Q: What does r2SCAN give for N at the bcc Mo Σ5 (210)[001] symmetric tilt GB (one impurity atom per 0.89 nm²) (remark: not checked against measurements)?
A: The free-surface segregation energy of an interstitial solute in bulk molybdenum (Mo), solute at its post-cleavage position without relocation (negative if favourable) is -2.67 eV.